First-principles data

zinc-blende GaAs [F-43m], Te on As's site next to a vacancy of Ga, charge -1, spin 1/2, about Cs symmetry, nucleus: Te with 3 Ga at 2.63 to 2.65 Å, part of the defect, 3.71 Å from the atom with the most spin by r2SCAN on HSE06 geometries (remark: sensitive to the k-mesh; rough, as it's sensitive to the k-mesh; the isotropic part lacks core polarization; in a test radical the isotropic part was over 25% off the all-electron value) → Fermi contact hyperfine coupling of ¹²⁵Te -15.2 MHz, anisotropic ¹²⁵Te hyperfine constant b (A∥ = a + 2b) -8.31 MHz